1. Fe2BP3O12 in P6_3/m: r2SCAN+U mean vibrational wavenumber of the Fe sublattice 251 cm^-1, mean vibrational wavenumber of the B sublattice 928 cm^-1, mean vibrational wavenumber of the P sublattice 643 cm^-1, mean vibrational wavenumber of the O sublattice 531 cm^-1
2. Zr3O3N2 in Cmcm: r2SCAN meta-GGA phonon free energy Fph(50 K) 70 meV/atom, phonon free energy Fph(100 K) 68 meV/atom, phonon free energy Fph(200 K) 61 meV/atom, phonon free energy Fph(298 K) 46 meV/atom, phonon free energy Fph(600 K) -35 meV/atom, phonon free energy Fph(1000 K) -197 meV/atom
3. LiClO4·3H2O in P63mc: r2SCAN+rVV10 mean vibrational wavenumber of the Li sublattice 372 cm^-1, mean vibrational wavenumber of the H sublattice 1678 cm^-1, mean vibrational wavenumber of the Cl sublattice 646 cm^-1, mean vibrational wavenumber of the O sublattice 442 cm^-1
4. ordered MgTe0.25Se0.75 in R3m: r2SCAN meta-GGA powder SHG coefficient 4.04 pm/V, largest second-harmonic generation d coefficient for all-parallel polarisations 5.55 pm/V, Miller's delta 0.096 pm/V
5. HgAs2 in P-3m1: r2SCAN+rVV10 phonon free energy Fph(50 K) 17 meV/atom, phonon free energy Fph(100 K) 5 meV/atom, phonon free energy Fph(200 K) -33 meV/atom, phonon free energy Fph(298 K) -83 meV/atom, phonon free energy Fph(600 K) -277 meV/atom, phonon free energy Fph(1000 K) -595 meV/atom
6. Sr3Cu2Zn2As4 in P-3m1: r2SCAN meta-GGA formation energy -0.89 eV atom⁻¹
7. AlCr3VTe8 in R3m: r2SCAN+rVV10 formation energy -0.46 eV atom⁻¹
8. ZrRhBi in F-43m, holes: r2SCAN with spin–orbit coupling (remark: The undoped crystal's own electrons and holes change the coefficient by 10 μV/K or more up to 10¹⁸ per cm³ at 900 K, and the second set's often at heavier doping and lower temperature too. Those values hang on the gap, and on giving electrons and holes the same relaxation time. HSE06 gives these bands a gap of 1.25 eV) S at carrier concentration 1e+18 cm⁻³ and T = 300 K 508 uV/K, S at carrier concentration 1e+19 cm⁻³ and T = 300 K 313 uV/K, S at carrier concentration 1e+20 cm⁻³ and T = 300 K 140 uV/K, S at carrier concentration 1e+21 cm⁻³ and T = 300 K 46 uV/K
9. Bi3(TeO6)(BO3) in P6_3, positive charge carriers (holes): HSE06 with spin–orbit coupling largest ratio of power factor to scattering time at 300 K 9.8 ×10¹⁰ W/(m K² s), largest ratio of power factor to scattering time at 600 K 18 ×10¹⁰ W/(m K² s), largest ratio of power factor to scattering time at 900 K 22 ×10¹⁰ W/(m K² s)
10. monoclinic InSe in C2/m, electrons: r2SCAN with spin–orbit coupling peak thermoelectric power factor per relaxation time at 300 K for a thermopower magnitude of 100 μV/K or more 8.2 ×10¹⁰ W/(m K² s), peak thermoelectric power factor per relaxation time at 600 K for a thermopower magnitude of 100 μV/K or more 62 ×10¹⁰ W/(m K² s)
11. Na4SnO3 in Cc, electron carriers: HSE06 with spin–orbit coupling S at carrier concentration 1e+18 cm⁻³ and T = 600 K -640 uV/K, S at carrier concentration 1e+19 cm⁻³ and T = 600 K -442 uV/K, S at carrier concentration 1e+20 cm⁻³ and T = 600 K -244 uV/K, S at carrier concentration 1e+21 cm⁻³ and T = 600 K -78 uV/K
12. rubidium calcium fluoride in Pm-3m: r2SCAN meta-GGA (remark: without LO-TO splitting) highest Γ-point phonon frequency 417 cm^-1